Simulation summary

bixbyite In2O3 (Ia-3), Si on In's site next to Zn on In's site, charge 0, C1 symmetry by DFT-r2SCAN (remark: the structure may be metastable in r2SCAN) → average distance between the defect Si atom and 4 neighboring O atoms 1.686 Å, total magnetic moment (spin contribution) 0 Bohr magnetons
monoclinic gallium oxide, Si_Ga-Oᵢ pair, q = -1, 4-coordinate Ga site, point group C1 by PBEsol at r²SCAN's lattice (remark: the structure may be metastable in r2SCAN) → average distance between the defect Si atom and 4 neighboring O atoms 1.728 Å, defect bond length d_O-Si (shortest) 1.705 Å